Calculated properties

Compound; Space group; System; Method; Remark; Result
AlN with an amorphous structure; -; reaction Al-N + H2O → Al-OH + H-N of one molecule with one Al-N bond, at one 1.86 Å bond picked for a low transition state, with the attacked Al bonded to 4 N, and the leaving N to 4 Al at angles of 86°, 107° and 162° to the bond, in the product; r²SCAN+rVV10; "a learned potential made the glass; other bonds change too; the molecule falls apart with no barrier; the attacked bond doesn't fully break"; "distance between the attacked Al and the leaving N 1.99 Å; Al···O separation of the attacked centre and the guest molecule's O 2.02 Å; r(O_mol···H_transferred) 2.07 Å; distance between the leaving N and the transferred H 1.05 Å"
3C-SiC; F-43m; Mn on Si's site, in its lowest form at each charge; HSE; not checked against measurements; "E_f(strained) − E_f(unstrained) for q = -1 at EF = E_VBM, hydrostatic ΔV/V0 = -1.5% 109 meV; E_f(strained) − E_f(unstrained) for q = -1 at EF = E_VBM, hydrostatic ΔV/V0 = +1.5% -110 meV; strain-induced change in formation energy of the defect in charge state -1 with the Fermi level at the valence band maximum, most favourable orientation, (001) biaxial strain of -2% 2 meV; strain-induced change in formation energy of the defect in charge state -1 with the Fermi level at the valence band maximum, most favourable orientation, (001) biaxial strain of +2% -519 meV; change in defect formation energy at -1% strain under uniaxial stress along [110] for charge state -1, most favorable orientation, Fermi level at the VBM -56 meV; change in defect formation energy at +1% strain under uniaxial stress along [110] for charge state -1, most favorable orientation, Fermi level at the VBM -137 meV"
α-cristobalite SiO2(101) with 4.9 single silanols per nm²; -; "etch step (*O)2SiF2 + HF(g) → (*O)SiF3 + *OH (HF breaking the Si-O back bond, with a neighbouring group of the surface as the proton's relay; once the site has reacted with 1 HF), 1.63 nm² cell"; RPBE//r²SCAN+rVV10; r2SCAN+rVV10 missed its lab check on barriers; "intrinsic activation energy (relative to the adsorbed reactant) 2.00 eV; relative energy of the transition state, with the separated reactants as zero 1.75 eV; Eb,rev 2.05 eV"
gaseous bis(N,N'-diisopropylacetamidinato)magnesium (Mg(iPr-amd)2); -; "C atom (bonded to 2 N and C; one of 2 alike), isolated molecule"; r²SCAN on r²SCAN+rVV10 geometries; -; "Bader atomic charge q(C) in the electronic ground state 1.20 e; C Bader charge (core-hole state, incl. hole charge) -0.20 e"
gaseous ZrMe2; -; name: dimethylzirconium; r²SCAN-D4//ωB97X-D3(BJ); not checked against measurements; vertical electron detachment energy of the anion 0.58 eV
Cl solute at the 52.2° asymmetric (3 -4 0)/(2 -11 10) boundary, Σ75, in FCC Cu; -; lowest arrangement found, 8.34 solute atoms per nm²; GGA-PBEsol; "not checked against measurements; the solute changed the boundary's structure"; per-solute average segregation energy vs. the ground-state site in bulk Cu, negative if bound -2.06 eV
Σ33 (714)[11-2] CSL symmetric tilt grain boundary in Al (fcc); -; -; r²SCAN; not checked against measurements; work of separation per unit area 1.62 J/m²
gas-phase reaction BCl2(hmds) → BCl2 + hmds; -; hmds: bis(trimethylsilyl)amido; PBE0-D3(BJ); -; "B-N bond length to the leaving ligand in the reactant 1.397 Å; total Wiberg-Mayer bond order to the leaving ligand 1.29; relaxed stretching force constant of the bond being broken 594 N/m; Q_Bader(L), L = leaving ligand, reactant geometry -0.70 e; electronic dissociation energy to frozen fragments 581 kJ/mol"